Within HSE, Hg4MgSe4Te [Imm2] is found to have a calculated smallest direct gap of 0.342 eV.

MgCd2HgSSe3 [Pm] was studied in SG4, where its formation energy equals -0.59 eV/atom.

BeZn4Se5 [I-4] was studied in GGA-PBEsol, where its hole mass (harmonic mean over directions) equals 0.271 m_e, its shear modulus (Hill average) equals 32.68 GPa, its Young's modulus (Hill average) equals 84.45 GPa, its elastic constant C11 equals 103.7 GPa and its elastic constant C12 equals 45.16 GPa.

Within r²SCAN, MgHfZnGa [Pmmm] (+2.25% biaxial strain in the (010) plane, other dimensions held) is found to have a lowest optical phonon at the zone centre (negative if imaginary) of 111.4 cm⁻¹.

Mg2Cd3S2Se3 [R3m] was studied in GGA-PBEsol, where its volume equals 25.9 Å³/atom.

Within PBEsol+D3, Mg3CdZn4Te8 [P3m1] (remark: doubtful: it includes the strain energy of another functional's geometry) is found to have a formation energy of -0.40 eV/atom.

LaAuCu2 [R3m] was studied in SevenNet-0 (machine-learned potential) (remark: without LO-TO splitting), where its highest zone-center phonon frequency equals 189 cm-1.

RhPb2 [I4/mcm] (lattice fixed to that of RhSn2) was studied in HSE, where its density of states within about 0.2 eV of the Fermi level equals 0.339 states/eV per atom.

MgRuO4 [Pnc2] (biaxial ε∥ = +0.8%, (001) plane) was studied in r2SCAN-L, where its calculated band gap equals 0.00 eV.

Within TM, MgY2S3 [P-3m1] is found to have a volume of 19.8 Å³/atom.

Within GGA-PBEsol, LiNbPtHg [F-43m] is found to have an elastic constant C44 of 94.41 GPa, a Poisson's ratio (Hill average) of 0.347, a longitudinal speed of sound in a polycrystal of 4.257 km/s, a transverse speed of sound in a polycrystal of 2.060 km/s and an elastic Debye temperature of 275.1 K.

Within r²SCAN, GeS2 [P3121] (biaxial ε∥ = -1.5%, (0001) plane) is found to have a lowest optical phonon at the zone centre (negative if imaginary) of 65.84 cm⁻¹.

CuGaSTe [I212121] was studied in HSE, where its calculated smallest direct gap equals 1.322 eV.

Within BEEF-vdW, TaRu2Cu [Fm-3m] is found to have a lowest optical phonon at the zone centre (negative if imaginary) of 144.6 cm⁻¹.

Within GGA-PBEsol, ScAu2Si2 [I4/mmm] is found to have a calculated band gap of 0.00 eV.

Within HSE06+D3(BJ), BiY3Se6 [Pm] is found to have a mean electron effective mass of 0.64 m_e.

AgIn5 [P4/mmm] was studied in PET-OMAD-S (machine-learned potential), where its bulk modulus equals 46 GPa.

TaNb2C2 [R-3m] was studied in MACE-MPA-0 (machine-learned potential), where its volume equals 12.8 Å³/atom.

Within PET-MAD-S 1.6 (machine-learned potential), Mg2CdSn2Te5 [R3m] is found to have a volume of 38.0 Å³/atom.

Within MACE-MPA-0 (machine-learned potential), Ag2HgGeTe4 [I-4] (-0.75% biaxial strain in the (001) plane) is found to have an energy relative to the unstrained cell of 0.349 meV/atom and a mean in-plane stress, positive in tension of -0.217 GPa.

Within r²SCAN, Ti3N [Cmmm] is found to have a lowest optical phonon at the zone centre (negative if imaginary) of 175.9 cm⁻¹, an electron-phonon coupling constant λ of 0.354 and an electrons' mean free path at 300 K of 5.159 nm.

Au2HPS4 [P1] (lattice fixed to that of Ag2HPS4) was studied in sX-LDA, where its calculated band gap equals 1.98 eV.

NiCo2Pt [P4/mmm] was studied in GGA-PBEsol, where its volume equals 11.7 Å³/atom.

CdZrO3 [Pnma] (lattice fixed to that of CaZrO3) was studied in HSE03, where its calculated band gap equals 3.74 eV.